Formula; Space group; Case; Theory; Remark; Result; experiment
potassium uranium telluride KU2Te6; Immm; -; MACE-MPA-0 (machine-learned potential); -; energy of formation -0.7 eV/atom; -
WMoSSe3; Pm; -1.6% uniaxial strain along [010]; r2SCAN+D3(BJ); -; volume 20 Å³/atom; -
Cu5Sn; R32; -; PBEsol; -; computed band gap 0.0 eV; Cu5Sn (phase not stated): band gap = 0 eV (metallic, no gap)
C6H8O4; P1; -; rVV10; doubtful; mean electron mass 2.54 m_e; -
C21H12OTe2; P2/c; -; HSE06+D3(BJ); doubtful: the cells may differ in a second way, such as a distortion that only some of them made, so their differences needn't come from the stated change; volume 11 Å³/atom; -
HfHgGa2 intermetallic; P4/mmm; -; LDA; -; volume 17 Å³/atom; -
C3H9ClSi; P2_1/m; +1% biaxial strain in the (100) plane; r2SCAN+D3(BJ); -; "energy relative to the unstrained cell 0.113 meV/atom; mean in-plane stress, positive in tension 0.154 GPa"; -
Ba3RhC3N3; P6_3/m; +1.6% uniaxial strain along [11-20]; HSEsol; -; computed smallest direct gap 1.537 eV; -
NbIrCoCu intermetallic; F-43m; -; r2SCAN; -; "elastic constant C44 122.3 GPa; Poisson's ratio (Hill average) 0.403"; -
Mn2CuAu3 intermetallic; Cmmm; -; PBEsol; -; volume 15 Å³/atom; -
Cd2NF; I4_1/amd; -; HSE06; doubtful: it includes the strain energy of another functional's geometry; energy of formation -0.5 eV/atom; -
scandium titanium tantalum oxide ScTiTaO6; P-31c; -; HSE06; -; computed smallest direct gap 4.859 eV; -